- monoclinic ordered GeS0.5Se0.25Te0.25 (space group Cm): DFT-LDA (remark: doubtful: the gap is so narrow that the bands may be crossed or inverted) calculated band gap 0.1 eV